Task: estimate the r²SCAN result for Ba3GaO (Pm-3m).
Answer: average DOS within approximately ±0.4 eV of the Fermi level 0.776 states/eV per atom and highest Gamma-point phonon wavenumber of the calculated cell 290.1 1/cm

Q: What does HSE06+D3(BJ) give for MoTiS4 (Pm)?
A: The average DOS within approximately ±0.4 eV of the Fermi level is 0.304 states/eV per atom.

Q: What does r²SCAN give for Al3Rh2Ti (P4/mmm)?
A: The average DOS within approximately ±0.4 eV of the Fermi level is 0.439 states/eV per atom.

Q: What does MS1 give for SnAgCuBeTe4 (I-4)?
A: The average DOS within approximately ±0.4 eV of the Fermi level is 0.205 states/eV per atom.